| crystal | symmetry | system | measured | theory | remark | result |
|---|---|---|---|---|---|---|
| AlIn5P4As2 | Cm, No. 8 | - | - | DFT-PBEsol | without LO-TO splitting | maximum zone-center phonon frequency (no LO-TO splitting) 395 cm^-1 |
| Cd3Mg5S8 | P222, No. 16 | - | - | WC | - | average volume per atom 23.6 Å³ per atom |
| In5BN6 | R3, No. 146 | - | - | DFT-r2SCAN | - | hole effective mass mh* harmonically averaged over directions 0.751 m₀ |
| Ga2IrMn | P4/mmm, No. 123 | -1% [100] uniaxial strain | - | DFT-PBEsol | - | unit-cell edge length c 6.534 Å; density 12.03 g/cm^3; average nearest-neighbor distance ⟨dNN⟩ 2.595 Å; minimum distance from Ir to its nearest neighbors 2.606 Å; longest Ir–X distance (X = first-shell neighbor) 3.267 Å; mean strain normal to the load axis 0.370 % |
| ZnSnSi2O6 | C2/c, No. 15 | +2.25% (100) biaxial strain | - | DFT-PBEsol | - | average volume per atom 13.8 Å³ per atom |
| BST50 (BaSrTi2O6) | Fm-3m, No. 225 | +0.75% (001) biaxial strain | - | DFT-r2SCAN | - | density 5.526 g/cm^3; average nearest-neighbor distance ⟨dNN⟩ 2.145 Å; minimum distance from Sr to its nearest neighbors 2.802 Å; longest Sr–X distance (X = first-shell neighbor) 2.819 Å; relative change in the (001) interplanar spacing -0.489 % |
| Al3GaSc4N8 | Pm, No. 6 | +2% strain along the [100] axis, no transverse cell relaxation | - | DFT-PBE | - | calculated VBM–CBM gap 0.67 eV |
| RuIn3 | P42/mnm | +3% uniaxial strain along [001] | - | HSE06@PBE | - | calculated minimum vertical band gap 0.992 eV |
| matlockite-type SrFCl | P4/nmm | -2.4% biaxial strain in the (001) plane | - | HSE06@PBE | - | calculated VBM–CBM gap 7.26 eV |
| GeSi5C6 | P3m1 | - | - | DFT-PBEsol | - | average volume per atom 10.6 Å³ per atom |
| rocksalt germanium monosulfide | Fm-3m, No. 225 | external pressure of 5 GPa | GeS (amorphous) at ambient pressure: density = 3.31 g/cm³ | DFT-PBEsol | - | a-axis length 5.228 Å; density 4.865 g/cm^3; average nearest-neighbor distance ⟨dNN⟩ 2.614 Å; minimum distance from Ge to its nearest neighbors 2.614 Å; longest Ge–X distance (X = first-shell neighbor) 2.614 Å; volume change -5.957 % |
| Si3Ge2Sn | P3m1, No. 156 | +1% biaxial strain in (0001), no Poisson relaxation | - | PET-MAD-S 1.6 (machine-learned potential) | without LO-TO splitting | maximum zone-center phonon frequency (no LO-TO splitting) 463 cm^-1 |
| PbSnBr4 | R-3m | - | - | r2SCAN+rVV10 | - | formation energy per atom -1.12 eV per atom |
| NiCoSi2 | P2_1, No. 4 | - | - | DFT-r2SCAN | - | electronic density of states near the Fermi level (within about 0.2 eV) 0.399 states/eV per atom |
| Zr3Te2S | R32, No. 155 | +0.8% (0001) biaxial strain | - | PET-OMat-S (machine-learned potential) | without LO-TO splitting | maximum zone-center phonon frequency (no LO-TO splitting) 239 cm^-1 |
| PbMg3F8 | Cmmm, No. 65 | - | - | PBE+D3 | doubtful: it includes the strain energy of another functional's geometry | formation energy per atom -3.10 eV per atom |
| MnP-type PtGe | Pnma | - | - | DFT-PBEsol | - | electronic density of states near the Fermi level (within about 0.2 eV) 0.239 states/eV per atom |
| InBaSb | I4_1md, No. 109 | cell parameters taken from BaInAs | - | DFT-PBEsol | - | electronic density of states near the Fermi level (within about 0.2 eV) 0.323 states/eV per atom |
| Zn4S3Te | P3m1, No. 156 | - | - | DFT-PBEsol | - | elastic stiffness constant C33 132.9 GPa; elastic stiffness constant C44 24.72 GPa; Hill-averaged Poisson ratio 0.306; longitudinal wave speed cL in a polycrystal 4.802 km/s; transverse sound velocity vt of the polycrystalline aggregate 2.539 km/s; Debye characteristic temperature from elastic data 304.9 K |
| WHfO4 | P4/mmm, No. 123 | +2% (110) biaxial strain | - | PET-MAD-S 1.6 (machine-learned potential) | - | E_strain 15.93 meV/atom; mean in-plane stress σ∥ (positive = tensile) 12.13 GPa |
| WReSe4 | P-6m2 | - | - | DFT-PBE | - | electronic density of states near the Fermi level (within about 0.2 eV) 0.554 states/eV per atom |
| Mo2Nb | Fmmm, No. 69 | - | - | PET-MAD-S 1.6 (machine-learned potential) | - | formation energy per atom -0.04 eV per atom |
| W2Co2CuAl3 | Pmmm | at 12 GPa | - | DFT-PBE | - | electronic density of states near the Fermi level (within about 0.2 eV) 0.722 states/eV per atom |
| δ′-Al3Li | - | - | - | DFT (LDA) | - | electronic density of states near the Fermi level (within about 0.2 eV) 0.320 states/eV per atom; Fermi velocity averaged over the Fermi surface 11.65 10⁵ m/s |
| Ni3Ta | I4/mmm, No. 139 | cell parameters taken from TaPd3 | - | DFT-PBE | - | electronic density of states near the Fermi level (within about 0.2 eV) 0.516 states/eV per atom; Fermi velocity averaged over the Fermi surface 3.499 10⁵ m/s; maximum spin magnetic moment on a single atom 0.000 Bohr magnetons |
| SbNbO4 | Cmmm, No. 65 | - | - | DFT-PBEsol | - | formation energy per atom -2.05 eV per atom |
| rubidium carbonate (Rb2CO3) | P6_3/mcm, No. 193 | - | - | DFT-PBE | - | me* 0.50 m₀ |
| K2Sr8Si3S5 | Fmm2 | at 1 GPa | - | DFT-r2SCAN | - | a-axis length 12.10 Å; cell parameter along the b axis 15.76 Å; unit-cell edge length c 10.96 Å; density 3.256 g/cm^3; average nearest-neighbor distance ⟨dNN⟩ 2.841 Å; minimum distance from Sr to its nearest neighbors 2.741 Å |
| Hf2CN | R-3m, No. 166 | -3% biaxial strain in (0001), no Poisson relaxation | - | PET-MAD-S 1.6 (machine-learned potential) | - | E_strain 38.86 meV/atom; mean in-plane stress σ∥ (positive = tensile) -18.45 GPa |
| Zr2SnHfO8 | I-42m | - | - | DFT-r2SCAN | - | me* 0.76 m₀ |
| GaInSe2Te | P3m1, No. 156 | - | - | DFT-r2SCAN | doubtful: it includes the strain energy of another functional's geometry | formation energy per atom -0.45 eV per atom |
| gallium(II) selenide (GaSe) | I4/mcm, No. 140 | +2.4% [110] uniaxial strain | - | DFT (LDA) | - | E_strain 1.968 meV/atom; uniaxial stress σ (positive in tension) 1.331 GPa |